DFT results

Task: estimate the DFT (PBEsol) result for trigonal CoAu₂AgIn (P3m1, No. 156).
Answer: net magnetic moment μ 0.26 μB per atom

Q: What does DFT (PBEsol) give for orthorhombic Co₂C (dicobalt carbide) (Pnnm, No. 58)?
A: The intrinsic resistivity at 300 K is 10.9 μΩ cm.